Computed values

compound	symmetry	system	theory	result
Ba2NiO4	I4/mmm, tetragonal	Va_{Ni}[0] center, calculated in a cell of 35 atoms	GGA-PBEsol	density of states within about 0.4 eV of the Fermi level 0.852 states/eV per atom; spin polarisation near the Fermi level -24.02 %; net spin moment of the cell 3.683 μB; largest spin moment on one atom 0.480 μB
TiV8Mo3	P3m1, trigonal	Mn_{V} center (site 1 of 4), site fraction 1/24	r2SCAN meta-GGA	substitution energy -0.17 eV
Hf2Bi3Sb3	Cm, monoclinic	-	r2SCAN meta-GGA	transverse speed of sound in a polycrystal 1.815 km/s; elastic Debye temperature 202.2 K
tetragonal BaTiO3	P4mm	Sc substituting for Ti, 1 in 8	r2SCAN+D3(BJ)	largest spin moment on one atom 0.073 μB
FrLi2As	Pmmn, orthorhombic	(010) facet, t_film = 17.6 Å	BLYP	ionization energy 2.18 eV
La2Zn3Ga4Sn	C222, orthorhombic	Li_{Ga} center (site 2 of 3), site fraction 1/12	HSE06 hybrid DFT	density of states within about 0.4 eV of the Fermi level 0.254 states/eV per atom
BeP2	P21/c	(100) surface, 7.9 Å film	HSE06 hybrid DFT	calculated band gap 1.80 eV
MgPd3P	P-1, triclinic	-	GGA-PBEsol	density of states within about 0.4 eV of the Fermi level 0.413 states/eV per atom